First-principles data

With hybrid DFT (HSE06), we obtain for an arsenic–magnesium defect pair (As_N–Mg_Ga) in wurtzite gallium mononitride [P6_3mc, #186] (charge 0, spin 1/2, about C3v symmetry, nucleus: Ga with 4 N at 1.91 to 1.96 Å, 3.7 Å from the atom with the most spin, mean of 6 alike) (remark: the isotropic part lacks core polarization) an isotropic hyperfine parameter a(⁶⁹Ga) of -7.82 MHz and a ⁶⁹Ga anisotropic hyperfine parameter b (A∥ = a + 2b) of 0.25 MHz. Calculations on a gallium–gallium defect pair (Ga_As–Ga_As) in ZB gallium monoarsenide (charge 0, spin 1, about Cs symmetry, nucleus: Ga with 4 As at 2.45 to 2.47 Å, 6.13 Å from the atom with the most spin) with PBEsol on HSE06 geometries (remark: the ground state is unsure; not a gapped ground state in this method; the isotropic part lacks core polarization) yield an isotropic hyperfine parameter a(⁶⁹Ga) of 28.1 MHz and a ⁶⁹Ga anisotropic hyperfine parameter b (A∥ = a + 2b) of 5.43 MHz. Calculations on Li on Ga's site next to a vacancy of O in β-Ga2O3 [C2/m] (charge +1, spin 1/2, on the Ga site with 4 O at a mean 1.84 Å and the O site with 3 Ga at a mean 1.91 Å, about C1 symmetry, nucleus: Ga with 4 O at 1.83 to 1.86 Å, 3.34 Å from the atom with the most spin) with PBEsol on HSE06 geometries (remark: the isotropic part lacks core polarization) yield an isotropic hyperfine parameter a(⁶⁹Ga) of -22.6 MHz and a ⁶⁹Ga anisotropic hyperfine parameter b (A∥ = a + 2b) of 0.67 MHz. Calculations on a magnesium–hydrogen defect pair (Mg_Ga–H_i) in zinc-blende gallium monophosphide [F-43m, #216] (charge -1, spin 1/2, about Cs symmetry, nucleus: Ga with 4 P at 2.37 to 2.49 Å, with the most spin) with hybrid DFT (HSE06) (remark: this charge is never the stable one; the isotropic part lacks core polarization) yield an isotropic hyperfine parameter a(⁶⁹Ga) of 1539 MHz and a ⁶⁹Ga anisotropic hyperfine parameter b (A∥ = a + 2b) of 48.0 MHz.